DFT results

## amorphous oxide of Ga and Zn in the atomic ratio 5:1, O atom (bonded to 3 Ga; 3.61 Å from the defect) at an O vacancy (charge 0; the missing O was bonded to 3 Ga; nearest metals Ga at 1.4 Å, Ga at 1.6 Å, Ga at 2.0 Å, Ga at 2.8 Å and Zn at 3.1 Å)
r²SCAN results
remark: not checked against measurements; a learned potential made the glass; with the core hole its sign may differ
O 1s binding energy shift without final-state effects, relative to the O average in the defect-free film: -0.07 eV
defect-induced initial-state shift in the O 1s binding energy of the same atom: 0.03 eV

## amorphous InGaZnO4 of low density (4.75 g/cm³), O atom (of a hydroxyl; neighbours Ga at 2.05 Å (which has 5 O), Zn at 2.15 Å (4 O), In at 2.33 Å (5 O); H at 0.972 Å; 0.97 Å from the defect) at interstitial H (charge +1; as a hydroxyl; nearest metals Ga at 2.4 Å, Zn at 2.6 Å, In at 2.7 Å, Ga at 3.2 Å and Zn at 3.3 Å)
r²SCAN results
remark: not checked against measurements; a learned potential made the glass; includes a lasting rearrangement of the glass; without the cell's charged background, about 0.2 eV higher per unit of positive charge; with the core hole its sign may differ
O 1s binding energy shift without final-state effects, relative to the O average in the defect-free film: 0.93 eV
defect-induced initial-state shift in the O 1s binding energy of the same atom: 1.58 eV

## amorphous oxide of In and Zn in the atomic ratio 2:1, O atom (bonded to 3 In and 1 Zn; 3.59 Å from the defect) at an O vacancy (charge +2; the missing O was bonded to 4 In; nearest metals In at 2.4 Å, In at 2.4 Å, In at 2.7 Å, In at 2.9 Å and Zn at 3.6 Å)
r²SCAN results
remark: not checked against measurements; a learned potential made the glass; without the cell's charged background, about 0.2 eV higher per unit of positive charge; with the core hole its sign may differ
O 1s binding energy shift without final-state effects, relative to the O average in the defect-free film: 0.15 eV
defect-induced initial-state shift in the O 1s binding energy of the same atom: 0.32 eV

## amorphous oxide of In and Ga in the atomic ratio 1:5, O atom (neighbours Ga at 1.86 Å (which has 5 O), Ga at 1.89 Å (3 O), In at 2.11 Å (5 O); 2.44 Å from the defect) at an O vacancy (charge 0; the missing O was bonded to 3 Ga; nearest metals Ga at 1.4 Å, Ga at 1.6 Å, Ga at 2.8 Å, Ga at 3.2 Å and Ga at 3.4 Å)
r²SCAN results
remark: not checked against measurements; a learned potential made the glass; with the core hole its sign may differ
O 1s binding energy shift without final-state effects, relative to the O average in the defect-free film: 0.01 eV
defect-induced initial-state shift in the O 1s binding energy of the same atom: 0.51 eV

## amorphous oxide of In and Ga in the atomic ratio 2:1, O atom (bonded to 3 In and 1 Ga; 3.41 Å from the defect) at an O vacancy (charge 0; the missing O was bonded to 3 In; nearest metals In at 1.7 Å, In at 2.0 Å, In at 2.2 Å, In at 3.2 Å and In at 3.3 Å)
r²SCAN results
remark: not checked against measurements; a learned potential made the glass; with the core hole its sign may differ
O 1s binding energy shift without final-state effects, relative to the O average in the defect-free film: 0.27 eV
defect-induced initial-state shift in the O 1s binding energy of the same atom: -0.01 eV

## amorphous oxide with a metal composition of In:Ga:Zn = 2:1:2, O atom (bonded to 1 In, 1 Ga and 2 Zn; 3.72 Å from the defect) at interstitial H (charge +1; as a hydroxyl; nearest metals Zn at 2.3 Å, Ga at 2.5 Å, Zn at 2.5 Å, In at 2.7 Å and Ga at 2.9 Å)
r²SCAN results
remark: not checked against measurements; a learned potential made the glass; without the cell's charged background, about 0.2 eV higher per unit of positive charge; with the core hole its sign may differ
O 1s binding energy shift without final-state effects, relative to the O average in the defect-free film: 0.42 eV
defect-induced initial-state shift in the O 1s binding energy of the same atom: -0.03 eV

## amorphous oxide with a metal composition of In:Ga:Zn = 2:3:1, O atom (bonded to 3 In and 1 Ga; 2.96 Å from the defect) at an O vacancy (charge 0; the missing O was bonded to 2 In and 2 Ga; nearest metals Ga at 1.6 Å, In at 1.8 Å, In at 2.5 Å, Ga at 2.8 Å and Zn at 2.9 Å)
r²SCAN results
remark: not checked against measurements; a learned potential made the glass; with the core hole its sign may differ
O 1s binding energy shift without final-state effects, relative to the O average in the defect-free film: 0.39 eV
defect-induced initial-state shift in the O 1s binding energy of the same atom: 0.11 eV

## amorphous In-Ga-Zn oxide (In:Ga:Zn = 1:4:1), O atom (bonded to 3 Ga and 1 Zn; 2.42 Å from the defect) at interstitial H (charge -1; as H on metal; nearest metals Ga at 1.6 Å, Ga at 1.6 Å, Ga at 2.5 Å, Ga at 3.1 Å and Ga at 3.3 Å)
r²SCAN results
remark: not checked against measurements; a learned potential made the glass; usually not the lowest form at this charge; includes a lasting rearrangement of the glass; without the cell's charged background, about 0.2 eV higher per unit of positive charge; with the core hole its sign may differ
O 1s binding energy shift without final-state effects, relative to the O average in the defect-free film: -0.66 eV
defect-induced initial-state shift in the O 1s binding energy of the same atom: -0.03 eV

## amorphous oxide of Ga and Zn in the atomic ratio 2:1, O atom (bonded to 2 Ga and 1 Zn; 1.65 Å from the defect) at interstitial H (charge -1; as a hydroxyl; nearest metals Ga at 2.5 Å, Zn at 2.5 Å, Ga at 2.5 Å, Ga at 2.7 Å and Ga at 2.8 Å)
r²SCAN results
remark: not checked against measurements; a learned potential made the glass; metals trap two of the electrons; without the cell's charged background, about 0.2 eV higher per unit of positive charge; with the core hole its sign may differ
O 1s binding energy shift without final-state effects, relative to the O average in the defect-free film: -0.07 eV
defect-induced initial-state shift in the O 1s binding energy of the same atom: 0.11 eV

## amorphous oxide with a metal composition of In:Ga:Zn = 3:2:1, O atom (bonded to 2 In and 1 Ga; 3.29 Å from the defect) at interstitial H (charge -1; as a hydroxyl; nearest metals In at 2.6 Å, Zn at 2.6 Å, In at 2.7 Å, Ga at 2.8 Å and Ga at 3.0 Å)
r²SCAN results
remark: not checked against measurements; a learned potential made the glass; it may ionize in a larger cell; metals trap two of the electrons, and in HSE06 such forms are almost never as stable as charge +1; without the cell's charged background, about 0.2 eV higher per unit of positive charge; with the core hole its sign may differ
O 1s binding energy shift without final-state effects, relative to the O average in the defect-free film: -0.23 eV
defect-induced initial-state shift in the O 1s binding energy of the same atom: -0.13 eV

## amorphous Ga-Zn oxide (Ga:Zn = 1:5), O atom (neighbours Zn at 1.98 Å (which has 4 O), Zn at 2.02 Å (4 O), Zn at 2.10 Å (3 O), Zn at 2.16 Å (4 O), Zn at 2.30 Å (4 O); 2.86 Å from the defect) at an O vacancy (charge 0; the missing O was bonded to 4 Zn; nearest metals Zn at 1.5 Å, Zn at 1.5 Å, Zn at 1.9 Å, Zn at 2.4 Å and Zn at 3.4 Å)
r²SCAN results
remark: not checked against measurements; a learned potential made the glass; with the core hole its sign may differ
O 1s binding energy shift without final-state effects, relative to the O average in the defect-free film: 0.09 eV
defect-induced initial-state shift in the O 1s binding energy of the same atom: 0.40 eV

## amorphous oxide of Ga and Zn in the atomic ratio 1:2, O atom (bonded to 1 Ga and 2 Zn; 2.94 Å from the defect) at an O vacancy holding two H (charge +2; as one H on metal and a hydroxyl; the missing O was bonded to 1 Ga and 3 Zn; nearest metals Ga at 1.7 Å, Zn at 2.3 Å, Zn at 2.8 Å, Zn at 3.0 Å and Zn at 3.4 Å)
r²SCAN results
remark: not checked against measurements; a learned potential made the glass; without the cell's charged background, about 0.2 eV higher per unit of positive charge; with the core hole its sign may differ
O 1s binding energy shift without final-state effects, relative to the O average in the defect-free film: 0.21 eV
defect-induced initial-state shift in the O 1s binding energy of the same atom: -0.08 eV